Simulation summary

wurtzite AlN in P63mc, interstitial O, charge -2 by r²SCAN → distance from O to Al (the 3 nearest Al) 1.79 Å, stretching force constant between O and Al (the 3 nearest Al) 11.0 eV/Å², distance from O to N (the 3 nearest N) 2.33 Å, stretching force constant between O and N (the 3 nearest N) 9.1 eV/Å², distance from O to N (the 4th to 6th nearest N) 2.41 Å, stretching force constant between O and N (the 4th to 6th nearest N) 7.3 eV/Å²